| Compound | Space group | Method | Result |
|---|---|---|---|
| C9H11ClN2O | No. 2 | r²SCAN+rVV10 | elastic constant (C44) 8.7 GPa; elastic constant (C55) 2.2 GPa; elastic constant (C66) 2.7 GPa; elastic constant (C14) -0.3 GPa; elastic constant (C15) 1.0 GPa; elastic constant (C16) 0.2 GPa |
| Pd9ZnBi2 | No. 123 | r2SCAN | unscreened plasma energy of free electrons 2.05 eV; plasmonic quality −ε1/ε2 at 633 nm 0.12; sunlight absorbed by an opaque piece 35 %; daylight through a 10 nm film 13 %; width of hyperbolic range 0.00 eV; mean interband ε2 from 800 to 2500 nm 49 |
| Sr3Ga2Sb4 | C2/c | r²SCAN+rVV10 shifted to the HSE06 gap | theoretical onset above band gap 0.81 eV; onset of direct absorption at 10 per μm 1.82 eV; direct absorption at 589 nm 15 per μm; efficiency of an ideal solar cell 0.5 μm thick by direct absorption 9.0 % |
| FePt6Sn | No. 123 | r2SCAN | shear modulus 74.1 GPa; Young's modulus 201 GPa; Poisson ratio 0.36; density 18 g/cm³; hydrostatic bulk modulus 233 GPa; universal anisotropy index 0.19 |